DFT results

formula; space group; case; theory; remark; result
ScInTiSiO7; P1; -; LDA; -; enthalpy of formation -3.05 eV per atom
BiIn2SbTe6; -; 2D sheet, uniaxial Δa/a0 = -2%, with a the shortest lattice vector; PBE; doubtful: the gap is so narrow that the bands may be inverted; average electron effective mass 0.16 mₑ
HfZrIn; Ima2; -; LDA; -; "mass density 10.04 g cm⁻³; average nearest-neighbor distance ⟨dNN⟩ 2.809 Å; a 5.495 Å; b-axis lattice constant 6.803 Å; lattice constant c 6.809 Å; average distance from the In site to its 10 nearest neighbors 2.902 Å"
GeSb2Se2Te2; -; sheet, +0.75% uniaxial strain along a shortest lattice vector; rVV10; -; "energy relative to the unstrained structure 0.276 meV/atom; in-plane uniaxial stress (+ tensile, − compressive) 0.546 N/m"
hexagonal NbW2MoS8 (niobium tungsten molybdenum sulfide); P-6m2; -; GFN1-xTB (tight binding); doubtful: it relaxed to a cell whose proportions differ from the given one's by over 8%; frequency of the lowest Γ-point optical mode (negative values denote imaginary frequencies) 13.22 cm^-1
triclinic Hf3ZrO8 (hafnium zirconium oxide); P1; +0.75% isotropic strain within the (001) plane; PBE; -; calculated energy band gap 4.02 eV
tetragonal Pb5STe4; I4/mmm; strained +1.12% in shear between [001] and [100]; PBE; -; calculated minimum direct band gap 0.491 eV
hexagonal PbHgSe2 (lead mercury selenide); P-6m2; -; PBE; doubtful; electronic DOS in a window of about ±0.2 eV centered on the Fermi energy 0.166 states/eV per atom